DFT results

DFT (LDA) predicts that Sb2 Se5 Sn1 [P1] (remark: doubtful: it includes the strain energy of another functional's geometry) has a formation energy of -0.1 eV/atom.